{"compound": "polar o-HfO2 co-doped with cation-site Y (3.12%) and anion-site H (1.56%)", "system": "fully relaxed (zero stress), one Hf31YO63H SQS realization, single ferroelectric domain, Voigt axes 1 ∥ long lattice vector and 3 ∥ P counted from fluorite", "method": "r²SCAN+rVV10", "remark": "not checked against measurements", "piezoelectric coefficient d33 [pm/V]": -2.1, "piezoelectric coefficient d31 [pm/V]": -2.4, "piezoelectric coefficient d32 [pm/V]": -1.9, "piezoelectric coefficient d15 [pm/V]": -2.2, "piezoelectric coefficient d24 [pm/V]": 6.3, "d33,f of a substrate-clamped film along the c axis [pm/V]": -3.42}
{"compound": "polar orthorhombic (Pca21) Hf0.5Zr0.5O2 with Sr on 6.25% of the cation sites and W on 6.25% of the cation sites", "system": "stress-free, one quasi-random Hf14Zr14Sr2W2O64 cell, single domain, axis 1 the long one and 3 along the polarization as counted from fluorite", "method": "DFT (PBEsol)", "remark": "not checked against measurements", "piezoelectric coefficient d33 [pm/V]": -2.7, "piezoelectric coefficient d31 [pm/V]": -4.6, "piezoelectric coefficient d32 [pm/V]": -2.0, "piezoelectric coefficient d15 [pm/V]": -3.5, "piezoelectric coefficient d24 [pm/V]": 9.6, "d33,f of a substrate-clamped film along the c axis [pm/V]": -4.83}
{"compound": "Al0.67Sc0.33N (wurtzite), Ca content 4.17% and Hf content 4.17% of cation sites", "system": "stress-free, Al28Sc16Hf2Ca2N48 SQS supercell, one configuration, monodomain", "method": "DFT (r2SCAN)", "remark": "the same calculation in r2SCAN+rVV10 missed its lab check", "piezoelectric coefficient d33 [pm/V]": 25.1, "piezoelectric coefficient d31 [pm/V]": -9.2, "piezoelectric coefficient d15 [pm/V]": -2.6, "d33,f of a substrate-clamped film along the c axis [pm/V]": 12.71}
{"compound": "polar orthorhombic (Pca21) HfO2 with La on 12.5% of the cation sites and F on 6.25% of the anion sites", "system": "stress-free, one quasi-random Hf28La4O60F4 cell, single domain, axis 1 the long one and 3 along the polarization as counted from fluorite", "method": "r²SCAN+rVV10", "remark": "not checked against measurements", "piezoelectric coefficient d33 [pm/V]": -1.4, "piezoelectric coefficient d31 [pm/V]": -3.3, "piezoelectric coefficient d32 [pm/V]": -1.3, "piezoelectric coefficient d15 [pm/V]": -2.1, "piezoelectric coefficient d24 [pm/V]": 7.0, "d33,f of a substrate-clamped film along the c axis [pm/V]": -3.01}
{"compound": "polar Pca2₁ Hf0.5Zr0.5O2 containing Tb on 6.25% of cation sites together with compensating O-site vacancies on 1.56% of O sites", "system": "fully relaxed (zero stress), one Hf15Zr15Tb2O63 SQS realization, single ferroelectric domain, Voigt axes 1 ∥ long lattice vector and 3 ∥ P counted from fluorite", "method": "hybrid DFT (HSE06)", "remark": "not checked against measurements", "piezoelectric coefficient d33 [pm/V]": -1.6, "piezoelectric coefficient d31 [pm/V]": -3.4, "piezoelectric coefficient d32 [pm/V]": -2.2, "piezoelectric coefficient d15 [pm/V]": -3.6, "piezoelectric coefficient d24 [pm/V]": 6.4, "d33,f of a substrate-clamped film along the c axis [pm/V]": -3.23}
{"compound": "polar orthorhombic (Pca21) ZrO2 with Ge on 6.25% of the cation sites and Ce on 6.25% of the cation sites", "system": "stress-free, one quasi-random Zr28Ge2Ce2O64 cell, single domain, axis 1 the long one and 3 along the polarization as counted from fluorite", "method": "DFT (LDA)", "remark": "not checked against measurements; uncertain, as one strain is very soft", "piezoelectric coefficient d33 [pm/V]": -8.6, "piezoelectric coefficient d31 [pm/V]": 5.0, "piezoelectric coefficient d32 [pm/V]": -7.2, "piezoelectric coefficient d15 [pm/V]": -3.7, "piezoelectric coefficient d24 [pm/V]": 22.7}
{"compound": "HfO2:(Ca,W) in the polar Pca2₁ phase, on 3.12% and 3.12% of cation sites respectively", "system": "fully relaxed (zero stress), one Hf30CaWO64 SQS realization, single ferroelectric domain, Voigt axes 1 ∥ long lattice vector and 3 ∥ P counted from fluorite", "method": "DFT (r2SCAN)", "remark": "not checked against measurements", "piezoelectric coefficient d33 [pm/V]": -1.6, "piezoelectric coefficient d31 [pm/V]": -5.6, "piezoelectric coefficient d32 [pm/V]": -1.6, "piezoelectric coefficient d15 [pm/V]": -4.1, "piezoelectric coefficient d24 [pm/V]": 6.8, "d33,f of a substrate-clamped film along the c axis [pm/V]": -3.50}
{"compound": "polar orthorhombic (Pca21) Hf0.5Zr0.5O2 with Sr on 3.12% of the cation sites and W on 3.12% of the cation sites", "system": "stress-free, one quasi-random Hf15Zr15SrWO64 cell, single domain, axis 1 the long one and 3 along the polarization as counted from fluorite", "method": "DFT (LDA)", "remark": "not checked against measurements", "piezoelectric coefficient d33 [pm/V]": -3.3, "piezoelectric coefficient d31 [pm/V]": -2.2, "piezoelectric coefficient d32 [pm/V]": -2.0, "piezoelectric coefficient d15 [pm/V]": -2.1, "piezoelectric coefficient d24 [pm/V]": 8.7, "d33,f of a substrate-clamped film along the c axis [pm/V]": -4.72}
{"compound": "La–Sc co-doped polar o-phase ZrO2 (Pca2_1) with La on 3.12% and Sc on 3.12% of cation sites, compensated by vacancies on 1.56% of O sites", "system": "fully relaxed (zero stress), one Zr30LaScO63 SQS realization, single ferroelectric domain, Voigt axes 1 ∥ long lattice vector and 3 ∥ P counted from fluorite", "method": "hybrid DFT (HSE06)", "remark": "not checked against measurements", "piezoelectric coefficient d33 [pm/V]": -1.6, "piezoelectric coefficient d31 [pm/V]": -3.8, "piezoelectric coefficient d32 [pm/V]": -3.2, "piezoelectric coefficient d15 [pm/V]": -4.5, "piezoelectric coefficient d24 [pm/V]": 6.7, "d33,f of a substrate-clamped film along the c axis [pm/V]": -3.61}
{"compound": "HfO2:(Sc,V) in the polar Pca2₁ phase, on 3.12% and 3.12% of cation sites respectively", "system": "fully relaxed (zero stress), one Hf30ScVO64 SQS realization, single ferroelectric domain, Voigt axes 1 ∥ long lattice vector and 3 ∥ P counted from fluorite", "method": "DFT (LDA)", "remark": "not checked against measurements", "piezoelectric coefficient d33 [pm/V]": -4.2, "piezoelectric coefficient d31 [pm/V]": -8.4, "piezoelectric coefficient d32 [pm/V]": -3.4, "piezoelectric coefficient d15 [pm/V]": -7.4, "piezoelectric coefficient d24 [pm/V]": 3.7, "d33,f of a substrate-clamped film along the c axis [pm/V]": -6.77}
{"compound": "polar Pca2₁ Hf0.5Zr0.5O2 containing Ho on 12.5% of cation sites together with compensating O-site vacancies on 3.12% of O sites", "system": "fully relaxed (zero stress), one Hf14Zr14Ho4O62 SQS realization, single ferroelectric domain, Voigt axes 1 ∥ long lattice vector and 3 ∥ P counted from fluorite", "method": "DFT (r2SCAN)", "remark": "not checked against measurements; functionals disagree widely", "piezoelectric coefficient d33 [pm/V]": -0.6, "d33,f of a substrate-clamped film along the c axis [pm/V]": -1.29}
{"compound": "Hf0.5Zr0.5O2:(Al,V) in the polar Pca2₁ phase, on 9.38% and 9.38% of cation sites respectively", "system": "fully relaxed (zero stress), one Hf13Zr13Al3V3O64 SQS realization, single ferroelectric domain, Voigt axes 1 ∥ long lattice vector and 3 ∥ P counted from fluorite", "method": "DFT (LDA)", "remark": "not checked against measurements; functionals disagree widely", "piezoelectric coefficient d33 [pm/V]": -3.4, "d33,f of a substrate-clamped film along the c axis [pm/V]": -5.38}
{"compound": "wz-ZnO with Y and compensating vacancies on 12.5% and 6.25% of the cation lattice sites, respectively", "system": "stress-free, Zn39Y6O48 SQS supercell, one configuration, monodomain", "method": "r²SCAN+rVV10", "remark": "this method missed its lab check", "piezoelectric coefficient d33 [pm/V]": 14.5, "piezoelectric coefficient d31 [pm/V]": -6.3, "piezoelectric coefficient d15 [pm/V]": -14.2, "d33,f of a substrate-clamped film along the c axis [pm/V]": 8.39}
{"compound": "polar Pca2₁ HfO2 containing Eu on 18.8% of cation sites together with compensating O-site vacancies on 4.69% of O sites", "system": "fully relaxed (zero stress), one Hf26Eu6O61 SQS realization, single ferroelectric domain, Voigt axes 1 ∥ long lattice vector and 3 ∥ P counted from fluorite", "method": "DFT (r2SCAN)", "remark": "not checked against measurements; the polar phase is strongly distorted; a more distorted form of the stress-free polar phase is lower; functionals disagree widely", "piezoelectric coefficient d33 [pm/V]": -14.4, "d33,f of a substrate-clamped film along the c axis [pm/V]": -6.13}
{"compound": "w-GaN:Cr with Cr at 8.33% of cation sites", "system": "stress-free, Ga44Cr4N48 SQS supercell, one configuration, monodomain", "method": "hybrid DFT (HSE06)", "remark": "the same calculation in r2SCAN+rVV10 missed its lab check", "piezoelectric coefficient d33 [pm/V]": 3.4, "piezoelectric coefficient d31 [pm/V]": -1.7, "piezoelectric coefficient d15 [pm/V]": -2.6, "d33,f of a substrate-clamped film along the c axis [pm/V]": 2.29}
{"compound": "Al–Ti co-doped polar o-phase Hf0.5Zr0.5O2 (Pca2_1) with Al on 6.25% and Ti on 3.12% of cation sites, compensated by vacancies on 1.56% of O sites", "system": "fully relaxed (zero stress), one Zr15Hf14Al2TiO63 SQS realization, single ferroelectric domain, Voigt axes 1 ∥ long lattice vector and 3 ∥ P counted from fluorite", "method": "DFT (PBEsol)", "remark": "not checked against measurements; uncertain, as one strain is very soft", "piezoelectric coefficient d33 [pm/V]": -1.8, "piezoelectric coefficient d31 [pm/V]": -3.9, "piezoelectric coefficient d32 [pm/V]": -2.4, "piezoelectric coefficient d15 [pm/V]": -4.4, "piezoelectric coefficient d24 [pm/V]": 15.1}
{"compound": "lanthanum-substituted HfO2 in the ferroelectric o-phase (Pca21) with a cation doping level of 12.5%, a compensating vacancy concentration of 3.12% of O sites and sequential dopant filling of adjacent (001) cation layers", "system": "unstressed Hf28La4O62 supercell, single-domain, long axis labelled 1, positive 3 along the polarization relative to the fluorite parent phase", "method": "DFT (LDA)", "remark": "not checked against measurements; the polar phase is strongly distorted", "piezoelectric coefficient d33 [pm/V]": -2.6, "piezoelectric coefficient d31 [pm/V]": 0.5, "piezoelectric coefficient d32 [pm/V]": -1.0, "piezoelectric coefficient d15 [pm/V]": -0.6, "piezoelectric coefficient d24 [pm/V]": 6.4, "d33,f of a substrate-clamped film along the c axis [pm/V]": -2.87}